ZrCu5 [P6/mmm] by r²SCAN => average atomic basin volume of zirconium from Bader analysis 15.1 Å^3, average atomic basin volume of copper from Bader analysis 13.3 Å^3